DFT results

| Crystal | Space group | expt. | Functional | Remark | Formation energy [eV per atom] |
|---|---|---|---|---|---|
| rhombohedral ordered In0.75Ga0.25P | R3m | - | DFT-PBE | doubtful: it includes the strain energy of another functional's geometry | -0.2 |
| trigonal Pt4CuAl3 | P3m1 | - | DFT-PBEsol | - | -0.6 |
| cubic SrTiO3 | Pm-3m | formation enthalpy -1684 kJ/mol (cubic) | DFT-PBEsol | - | -3.3 |
| ScNbO4 | Cmmm | - | DFT-PBE | - | -3.1 |
| In2Ga3P5 | C2 | - | DFT-PBEsol | doubtful: it includes the strain energy of another functional's geometry | -0.3 |
| cubic Ag2CoAl | Fm-3m | - | PET-OMat-S (machine-learned potential) | - | 0.2 |
| monoclinic Y6InBN8 | C2/m | - | DFT (LDA) | - | -1.6 |
| Zr3Ge3N8 | R3 | - | rev-vdW-DF2 | doubtful: it includes the strain energy of another functional's geometry | -0.7 |